{"compound": "Na2Li3Mn3O8", "space_group": "P2/m", "method": "r²SCAN+U", "largest atomic moment [μB]": 3.32}
{"compound": "Y3Cu3As4", "space_group": "R-3m", "method": "r²SCAN+rVV10", "density [g/cm³]": 6.50, "cohesive energy [eV/atom]": 4.85, "states at Fermi level [per eV per atom]": 0.082}
{"compound": "Cs3SnF5", "space_group": "Pm", "method": "DFT-HSE06", "theoretical band gap [eV]": 4.42}
{"compound": "LaPt2B", "space_group": "P6222", "system": "no spin", "method": "DFT-PBE", "shear modulus [GPa]": 34, "Young's modulus [GPa]": 94}
{"compound": "RbNaZrF6", "space_group": "C2/m", "method": "r²SCAN0", "volume [Å³ per atom]": 13.8}
{"compound": "LuO(OH)", "space_group": "Pnma", "method": "r²SCANh", "energy of formation [eV per atom]": -2.84}
{"compound": "quartz-type GeO2", "method": "DFT-r2SCAN", "energy of formation [eV per atom]": -1.76, "measured": "formation enthalpy -551 kJ/mol (hexagonal, 298 K)"}
{"compound": "Ag2HgO2", "space_group": "C2/c", "method": "DFT-HSE06", "energy of formation [eV per atom]": -0.13}
{"compound": "RhIrO4", "space_group": "Cmm2", "method": "DFT-r2SCAN", "remark": "the magnetic order is undecided", "largest atomic moment [μB]": 0.21, "magnetisation [T]": 0.06, "size of the spin polarisation at Fermi level [%]": 25, "lead of parallel spins over the best other order [meV per magnetic atom]": -2}
{"compound": "BaBeTiO4", "space_group": "P63", "method": "DFT-r2SCAN", "density [g/cm³]": 4.24, "energy above competing phases [meV/atom]": 73, "cohesive energy [eV/atom]": 6.32}
{"compound": "K2ZnPdF6", "space_group": "Fm-3m", "method": "DFT-r2SCAN", "largest atomic moment [μB]": 1.39, "magnetisation [T]": 0.00, "lead of parallel spins over the best other order [meV per magnetic atom]": -25}
{"compound": "V2TeSeI2", "space_group": "Imm2", "method": "r²SCAN+rVV10", "largest atomic moment [μB]": 1.99, "magnetisation [T]": 0.29, "lead of parallel spins over the best other order [meV per magnetic atom]": 13}